Computed values

| compound | case | method | remark | result |
|---|---|---|---|---|
| reaction Pt(CH2CHCH2)2(g) + SiH4(g) → Pt(CH2CHCH2)(SiH3)(g) + CH3CHCH2(g) | - | transition-state theory with Eckart tunneling on r2SCAN-D4//ωB97X-D3(BJ) | not checked against measurements; part of the path wasn't followed, so the barrier may be higher; the pair may be trapped as a complex | log10(k∞/cm³ molecule⁻¹ s⁻¹) at 100 °C -17.1; log10(k∞/cm³ molecule⁻¹ s⁻¹) at 200 °C -16.0; log10(k∞/cm³ molecule⁻¹ s⁻¹) at 300 °C -15.3; log10(k∞/cm³ molecule⁻¹ s⁻¹) at 400 °C -14.7 |
| gas-phase reaction CH3CH2OH + cyclo[NHSiH2NHSiH2] → CH3CH2OSiH2NHSiH2NH2 | second reactant: a molecular model of a silazane ring of two Si; surface modeled: silicon nitride | transition-state theory with Eckart tunneling on PW6B95-D3(BJ)//ωB97X-D3(BJ) | not checked against measurements; a structure keeps a stray imaginary mode | log10(k∞/cm³ molecule⁻¹ s⁻¹) at 100 °C -20.2; log10(k∞/cm³ molecule⁻¹ s⁻¹) at 200 °C -19.1; log10(k∞/cm³ molecule⁻¹ s⁻¹) at 300 °C -18.4; log10(k∞/cm³ molecule⁻¹ s⁻¹) at 400 °C -17.9 |
| the gas-phase oxidative addition Ru(C2H5)Cp(CO) + SiH4 → RuH(C2H5)(SiH3)Cp(CO) | - | transition-state theory with Eckart tunneling on PW6B95-D3(BJ)//ωB97X-D3(BJ) | the same calculation in ωB97M-V missed its lab check on rates; part of the path wasn't followed, so the barrier may be higher; may be far slower at low pressure | log10(k∞/cm³ molecule⁻¹ s⁻¹) at 100 °C -19.0; log10(k∞/cm³ molecule⁻¹ s⁻¹) at 200 °C -17.5; log10(k∞/cm³ molecule⁻¹ s⁻¹) at 300 °C -16.6; log10(k∞/cm³ molecule⁻¹ s⁻¹) at 400 °C -15.9 |
| ligand-exchange pathway from Ta(CH3)3Cl2 + AlH3 to TaH(CH3)2Cl2 + AlH2(CH3) in the gas phase | - | transition-state theory with Eckart tunneling on PBE0-D3(BJ)//ωB97X-D3(BJ) | not checked against measurements; one step's saddle wasn't found in DFT; overstated, as the saddle lies below the reactants | log10(k∞/cm³ molecule⁻¹ s⁻¹) at 100 °C -9.4; log10(k∞/cm³ molecule⁻¹ s⁻¹) at 200 °C -9.4; log10(k∞/cm³ molecule⁻¹ s⁻¹) at 300 °C -9.7; log10(k∞/cm³ molecule⁻¹ s⁻¹) at 400 °C -10.1 |
| ligand-exchange pathway from SiCl4 + SiH3N(CH3)2 to SiCl3N(CH3)2 + SiH3Cl in the gas phase | - | transition-state theory with Eckart tunneling on ωB97M-V//ωB97X-D3(BJ) | not checked against measurements; part of the path wasn't followed, so the barrier may be higher | log10(k∞/cm³ molecule⁻¹ s⁻¹) at 100 °C -25.8; log10(k∞/cm³ molecule⁻¹ s⁻¹) at 200 °C -23.7; log10(k∞/cm³ molecule⁻¹ s⁻¹) at 300 °C -22.3; log10(k∞/cm³ molecule⁻¹ s⁻¹) at 400 °C -21.3 |
| insertion RhCl3(g) + SiH2(g) → Rh(SiH2Cl)Cl2(g) | - | transition-state theory with Eckart tunneling on ωB97M-V//ωB97X-D3(BJ) | this method missed its lab check on rates; in ωB97M-V at 300 °C it's limited by collisions, so only an upper bound; a ground state's spin is unsure; needs a change of spin, so may be far slower; overstated, as the saddle lies below the reactants; may be far slower at low pressure | log10 of the high-pressure rate constant k∞ (cm³ molecule⁻¹ s⁻¹) on the singlet potential energy surface at T = 100 °C -9.4; log10 of the high-pressure rate constant k∞ (cm³ molecule⁻¹ s⁻¹) on the singlet potential energy surface at T = 200 °C -9.3; log10 of the high-pressure rate constant k∞ (cm³ molecule⁻¹ s⁻¹) on the singlet potential energy surface at T = 300 °C -9.3; log10 of the high-pressure rate constant k∞ (cm³ molecule⁻¹ s⁻¹) on the singlet potential energy surface at T = 400 °C -9.2 |
| ligand-exchange pathway from TiF4 + SiH2I2 to TiF3I + SiH2FI in the gas phase | - | transition-state theory with Eckart tunneling on PBE0-D3(BJ)//ωB97X-D3(BJ) | not checked against measurements | log10(k∞/cm³ molecule⁻¹ s⁻¹) at 100 °C -24.0; log10(k∞/cm³ molecule⁻¹ s⁻¹) at 200 °C -22.0; log10(k∞/cm³ molecule⁻¹ s⁻¹) at 300 °C -20.6; log10(k∞/cm³ molecule⁻¹ s⁻¹) at 400 °C -19.7 |
| gas-phase abstraction reaction of H atoms with IrCl3 to give IrCl2 and HCl | - | transition-state theory with Eckart tunneling on PW6B95-D3(BJ)//ωB97X-D3(BJ) | not checked against measurements; in ωB97M-V at 300 °C it's limited by collisions, so only an upper bound; overstated, as the saddle lies below the reactants; strong spin-orbit coupling is left out | log10(k∞/cm³ molecule⁻¹ s⁻¹) at 100 °C -8.7; log10(k∞/cm³ molecule⁻¹ s⁻¹) at 200 °C -8.6; log10(k∞/cm³ molecule⁻¹ s⁻¹) at 300 °C -8.6; log10(k∞/cm³ molecule⁻¹ s⁻¹) at 400 °C -8.5 |
| ligand-exchange pathway from SiBr4 + AlH3 to SiHBr3 + AlH2Br in the gas phase | - | transition-state theory with Eckart tunneling on r2SCAN-D4//ωB97X-D3(BJ) | not checked against measurements; overstated, as the saddle lies below the reactants | log10(k∞/cm³ molecule⁻¹ s⁻¹) at 100 °C -13.4; log10(k∞/cm³ molecule⁻¹ s⁻¹) at 200 °C -13.4; log10(k∞/cm³ molecule⁻¹ s⁻¹) at 300 °C -13.3; log10(k∞/cm³ molecule⁻¹ s⁻¹) at 400 °C -13.3 |
| gas-phase reaction CuI + CH3 → Cu + CH3I | - | transition-state theory with Eckart tunneling on r2SCAN-D4//ωB97X-D3(BJ) | not checked against measurements | log10(k∞/cm³ molecule⁻¹ s⁻¹) at 100 °C -18.5; log10(k∞/cm³ molecule⁻¹ s⁻¹) at 200 °C -16.9; log10(k∞/cm³ molecule⁻¹ s⁻¹) at 300 °C -15.9; log10(k∞/cm³ molecule⁻¹ s⁻¹) at 400 °C -15.2 |
| gas-phase reaction Al(CH3CH(CH3)O)(CH3)2 + SiH(OSiH3)3 → Al(Si(OSiH3)3)(CH3CH(CH3)O)(CH3) + CH4 | second reactant: a molecular model of a hydride; surface modeled: silica | transition-state theory with Eckart tunneling on ωB97M-V//ωB97X-D3(BJ) | not checked against measurements; another of the model's groups binds in the highest saddle, which may lie too low | log10(k∞/cm³ molecule⁻¹ s⁻¹) at 100 °C -36.4; log10(k∞/cm³ molecule⁻¹ s⁻¹) at 200 °C -32.3; log10(k∞/cm³ molecule⁻¹ s⁻¹) at 300 °C -29.6; log10(k∞/cm³ molecule⁻¹ s⁻¹) at 400 °C -27.6 |
| gas-phase reaction HfCpCl3 + SiH3NHSiH3 → Hf(N(SiH3)2)CpCl2 + HCl | second reactant: a molecular model of an imide bridge; surface modeled: silicon nitride | transition-state theory with Eckart tunneling on ωB97M-V//ωB97X-D3(BJ) | not checked against measurements | log10(k∞/cm³ molecule⁻¹ s⁻¹) at 100 °C -27.0; log10(k∞/cm³ molecule⁻¹ s⁻¹) at 200 °C -24.8; log10(k∞/cm³ molecule⁻¹ s⁻¹) at 300 °C -23.4; log10(k∞/cm³ molecule⁻¹ s⁻¹) at 400 °C -22.3 |
| the gas-phase reaction HfCpCl3 + HOSiH2OSiH2OH → Hf(OSiH2OSiH2OH)CpCl2 + HCl | second reactant: a molecular model of a pair of neighbouring silanols; surface modeled: silica | transition-state theory with Eckart tunneling on ωB97M-V//ωB97X-D3(BJ) | not checked against measurements; a proton relay through the neighboring OH wasn't searched, and can be far lower; another of the model's groups binds in the highest saddle, which may lie too low; overstated, as the saddle lies below the reactants | log10(k∞/cm³ molecule⁻¹ s⁻¹) at 100 °C -13.1; log10(k∞/cm³ molecule⁻¹ s⁻¹) at 200 °C -14.1; log10(k∞/cm³ molecule⁻¹ s⁻¹) at 300 °C -14.7; log10(k∞/cm³ molecule⁻¹ s⁻¹) at 400 °C -15.1 |
| gas-phase protolysis Ir(MeCp)(chd) + CH3OH → Ir(CH3O)(chd) + MeCpH | MeCpH: 1-methylcyclopentadiene, chd: 1,3-cyclohexadiene | transition-state theory with Eckart tunneling on PBE0-D3(BJ)//ωB97X-D3(BJ) | the same calculation in ωB97M-V missed its lab check on rates | log10(k∞/cm³ molecule⁻¹ s⁻¹) at 100 °C -33.2; log10(k∞/cm³ molecule⁻¹ s⁻¹) at 200 °C -29.2; log10(k∞/cm³ molecule⁻¹ s⁻¹) at 300 °C -26.6; log10(k∞/cm³ molecule⁻¹ s⁻¹) at 400 °C -24.8 |
| gas-phase protolysis Rh(C2H4)2(acac) + HCOOH → Rh(C2H4)2(HCOO) + Hacac | Hacac: acetylacetone (enol), acac: acetylacetonate | transition-state theory with Eckart tunneling on r2SCAN-D4//ωB97X-D3(BJ) | the same calculation in ωB97M-V missed its lab check on rates | log10(k∞/cm³ molecule⁻¹ s⁻¹) at 100 °C -14.3; log10(k∞/cm³ molecule⁻¹ s⁻¹) at 200 °C -13.4; log10(k∞/cm³ molecule⁻¹ s⁻¹) at 300 °C -13.5; log10(k∞/cm³ molecule⁻¹ s⁻¹) at 400 °C -13.6 |
| the gas-phase abstraction Si(CH3)3(N(CH3)2) + H → Si(CH2)(CH3)2(N(CH3)2) + H2 | - | transition-state theory with Eckart tunneling on PW6B95-D3(BJ)//ωB97X-D3(BJ) | - | log10(k∞/cm³ molecule⁻¹ s⁻¹) at 100 °C -14.5; log10(k∞/cm³ molecule⁻¹ s⁻¹) at 200 °C -13.8; log10(k∞/cm³ molecule⁻¹ s⁻¹) at 300 °C -13.3; log10(k∞/cm³ molecule⁻¹ s⁻¹) at 400 °C -12.9 |
| gas-phase abstraction Rh(Me-amd)(CO)2 + H → Rh(CH3NC(CH3)NCH2)(CO)2 + H2 | Me-amd: N,N'-dimethylacetamidinate | transition-state theory with Eckart tunneling on PBE0-D3(BJ)//ωB97X-D3(BJ) | not checked against measurements | log10(k∞/cm³ molecule⁻¹ s⁻¹) at 100 °C -11.2; log10(k∞/cm³ molecule⁻¹ s⁻¹) at 200 °C -11.1; log10(k∞/cm³ molecule⁻¹ s⁻¹) at 300 °C -11.0; log10(k∞/cm³ molecule⁻¹ s⁻¹) at 400 °C -10.9 |
| gas-phase reaction between PtCl2(CO)2 and SiCl3 yielding PtCl(CO)2 and SiCl4 by abstraction | - | transition-state theory with Eckart tunneling on PW6B95-D3(BJ)//ωB97X-D3(BJ) | not checked against measurements; overstated, as the saddle lies below the reactants; strong spin-orbit coupling is left out | log10(k∞/cm³ molecule⁻¹ s⁻¹) at 100 °C -9.7; log10(k∞/cm³ molecule⁻¹ s⁻¹) at 200 °C -10.4; log10(k∞/cm³ molecule⁻¹ s⁻¹) at 300 °C -11.2; log10(k∞/cm³ molecule⁻¹ s⁻¹) at 400 °C -11.7 |
| gas-phase reaction HfCpCl3 + SiH3NHSiH3 → Hf(N(SiH3)2)Cl3 + CpH | second reactant: a molecular model of an imide bridge; surface modeled: silicon nitride | transition-state theory with Eckart tunneling on PW6B95-D3(BJ)//ωB97X-D3(BJ) | not checked against measurements; another of the model's groups binds in the highest saddle, which may lie too low | log10(k∞/cm³ molecule⁻¹ s⁻¹) at 100 °C -32.9; log10(k∞/cm³ molecule⁻¹ s⁻¹) at 200 °C -29.5; log10(k∞/cm³ molecule⁻¹ s⁻¹) at 300 °C -27.2; log10(k∞/cm³ molecule⁻¹ s⁻¹) at 400 °C -25.6 |
| protonolysis reaction Ir(CH2CHCH2)(CO)3(g) + HI(g) → IrI(CO)3(g) + CH3CHCH2(g) | - | transition-state theory with Eckart tunneling on PW6B95-D3(BJ)//ωB97X-D3(BJ) | the same calculation in ωB97M-V missed its lab check on rates; part of the path wasn't followed, so the barrier may be higher | log10(k∞/cm³ molecule⁻¹ s⁻¹) at 100 °C -17.0; log10(k∞/cm³ molecule⁻¹ s⁻¹) at 200 °C -16.3; log10(k∞/cm³ molecule⁻¹ s⁻¹) at 300 °C -15.8; log10(k∞/cm³ molecule⁻¹ s⁻¹) at 400 °C -15.4 |
| gas-phase reaction Hf(CH3O)(MeCp)2(CH3) + cyclo[NHSiH2NHSiH2] → Hf(NHSiH2NHSiH2OCH3)(MeCp)2(CH3) | second reactant: a molecular model of a silazane ring of two Si; surface modeled: silicon nitride | transition-state theory with Eckart tunneling on PW6B95-D3(BJ)//ωB97X-D3(BJ) | not checked against measurements; a structure keeps a stray imaginary mode; overstated, as the saddle lies below the reactants | log10(k∞/cm³ molecule⁻¹ s⁻¹) at 100 °C -14.9; log10(k∞/cm³ molecule⁻¹ s⁻¹) at 200 °C -15.3; log10(k∞/cm³ molecule⁻¹ s⁻¹) at 300 °C -15.5; log10(k∞/cm³ molecule⁻¹ s⁻¹) at 400 °C -15.6 |
| oxidative addition Ir(CH2CHCH2)(CO)2(g) + HCl(g) → IrH(CH2CHCH2)Cl(CO)2(g) | - | transition-state theory with Eckart tunneling on r2SCAN-D4//ωB97X-D3(BJ) | the same calculation in ωB97M-V missed its lab check on rates; may be far slower at low pressure | log10(k∞/cm³ molecule⁻¹ s⁻¹) at 100 °C -16.4; log10(k∞/cm³ molecule⁻¹ s⁻¹) at 200 °C -15.8; log10(k∞/cm³ molecule⁻¹ s⁻¹) at 300 °C -15.3; log10(k∞/cm³ molecule⁻¹ s⁻¹) at 400 °C -14.9 |
| gas-phase reaction HF + Si(OCH3)(OSiH3)3 → Si(OH)(OSiH3)3 + CH3F | second reactant: a molecular model of a methoxy group; surface modeled: silica | transition-state theory with Eckart tunneling on ωB97M-V//ωB97X-D3(BJ) | not checked against measurements | log10(k∞/cm³ molecule⁻¹ s⁻¹) at 100 °C -49.4; log10(k∞/cm³ molecule⁻¹ s⁻¹) at 200 °C -41.9; log10(k∞/cm³ molecule⁻¹ s⁻¹) at 300 °C -36.9; log10(k∞/cm³ molecule⁻¹ s⁻¹) at 400 °C -33.4 |
| the gas-phase protolysis GeH4 + N2H4 → GeH3NHNH2 + H2 | - | transition-state theory with Eckart tunneling on PBE0-D3(BJ)//ωB97X-D3(BJ) | the same calculation in ωB97M-V missed its lab check on rates | log10(k∞/cm³ molecule⁻¹ s⁻¹) at 100 °C -37.8; log10(k∞/cm³ molecule⁻¹ s⁻¹) at 200 °C -32.5; log10(k∞/cm³ molecule⁻¹ s⁻¹) at 300 °C -29.0; log10(k∞/cm³ molecule⁻¹ s⁻¹) at 400 °C -26.5 |